Si0.5Ge0.5(100)-(2×1), with one F on each dimer atom, etch step (*Ge)SiF3 → *GeF + SiF2(g) (SiF2 leaving; once the site has reacted with 2 F2), at a site where one Si atom starts bonded to F at 1.56, F at 1.59, F at 1.59, Ge at 2.36 Å, 1.22 nm² cell by r2SCAN+rVV10 (remark: one random arrangement of the alloy; other bonds change too) → d(Ge–F) of the new bond in the product 1.75 Å
Ge(111) surface with each topmost Ge atom bonded to one H atom, etch step (*Ge)3GeF + HF(g) + HF(g) → (*Ge)2GeF2 + *GeH + HF(g) (HF breaking the Ge-Ge back bond, with a second HF as the proton's relay), 1.25 nm² surface cell by r2SCAN+rVV10 → newly formed Ge–F bond distance in the product state 1.76 Å, newly formed Ge–H bond distance in the product state 1.54 Å
Si(100)-(2×1):F with one F on each dimer atom, etch step (*Si)2(*SiF)GeF + HF(g) → (*Si)2GeF2 + *SiHF (HF breaking the Ge-Si dimer bond; Ge in place of the reacting Si atom), 1.18 nm² surface cell by r2SCAN+rVV10 → d(Ge–F) of the new bond in the product 1.73 Å, d(Si–H) of the new bond in the product 1.48 Å
hydroxylated α-cristobalite SiO2(101) (4.9 OH/nm², single silanols), etch step (*O)2GeF2 + HF(g) → (*O)GeF3 + *OH (HF breaking the Ge-O back bond; once the site has reacted with 1 HF; Ge in place of the reacting Si atom), 1.63 nm² surface cell by r2SCAN+rVV10 → newly formed Ge–F bond distance in the product state 1.74 Å, newly formed O–H bond distance in the product state 0.97 Å
bare rutile GeO2(110), etch step *Ge + *OH + HF(g) → *Ge-F + H2O(g) (HF turning OH into H2O; once the site has reacted with 1 HF), 1.07 nm² cell by r2SCAN+rVV10 (remark: sensitive to the slab's thickness) → d(Ge–F) of the new bond in the product 1.73 Å